First-principles data

DFT-LDA gives GeN4SiZn2 (Pc) a hole mass (harmonic mean over directions) of 0.680 m_e.
DFT-LDA gives AlGa2In2P5 (Imm2) a hole mass (harmonic mean over directions) of 0.199 m_e.
LAK predicts that Mg2N4SiSn (Pc) has a hole mass (harmonic mean over directions) of 1.191 m_e.
PBE+D3 predicts that KRb2Bi (F-43m) (remark: doubtful: the gap is so narrow that the bands may be inverted) has a hole mass (harmonic mean over directions) of 0.811 m_e.
rVV10 gives Ge3O8Si (P2/m) a hole mass (harmonic mean over directions) of 1.350 m_e.
rVV10 predicts that 2H-tungsten(IV) telluride (remark: doubtful) has a hole mass (harmonic mean over directions) of 0.491 m_e.
PBE+D3(BJ) predicts that a 2D sheet of SSb2SeTe (Pm) (2L) has a hole mass (harmonic mean over directions) of 1.287 m_e.
GGA-PBE predicts that Al2AsGa3P4 (Imm2) has a hole mass (harmonic mean over directions) of 0.335 m_e, a shear modulus (Hill average) of 47.54 GPa, a Young's modulus (Hill average) of 118.0 GPa, a Poisson's ratio (Hill average) of 0.241 and a Vickers hardness (empirical estimate) of 7.179 GPa.
r2SCAN+rVV10 predicts that WMo3Te4SSe3 (Pm) has a hole mass (harmonic mean over directions) of 1.325 m_e and an energy of mixing from WMo3S5Se3 and WMo3Te5Se3 in the Pm structure of 9.137 meV/atom.
GGA-PBEsol gives rock-salt MgSe (Fm-3m) a hole mass (harmonic mean over directions) of 0.341 m_e, a shear modulus (Hill average) of 44.58 GPa, a Young's modulus (Hill average) of 109.0 GPa, an elastic constant C11 of 127.9 GPa, an elastic constant C12 of 34.36 GPa and an elastic constant C44 of 43.18 GPa.
vdW-DF-cx predicts that a sheet of W2Se3Te (C2/m) (2 layers) has a hole mass (harmonic mean over directions) of 1.044 m_e.
r²SCAN predicts that SnGeO4 (Pc) (remark: doubtful) has a hole mass (harmonic mean over directions) of 4.717 m_e.
GGA-PBE predicts that AlGa2N6Sc3 (C2/m) has a hole mass (harmonic mean over directions) of 0.599 m_e, a shear modulus (Hill average) of 109.2 GPa, a Young's modulus (Hill average) of 278.6 GPa, a highest zone-centre vibration of the computed cell of 636.9 cm⁻¹, an energy of mixing from ScGaN2 and ScAlN2 in the R-3m structure of 4.506 meV/atom and a Poisson's ratio (Hill average) of 0.276.
GGA-PBEsol predicts that Cs4NaLi3Si2O8 (P1) (remark: doubtful) has a hole mass (harmonic mean over directions) of 4.375 m_e.
DFT-LDA predicts that MoSeTe (P6_3mc) has a hole mass (harmonic mean over directions) of 1.102 m_e.
GGA-PBEsol predicts that Cr2MgNiO8 (C2/m) (remark: doubtful) has a hole mass (harmonic mean over directions) of 1.803 m_e.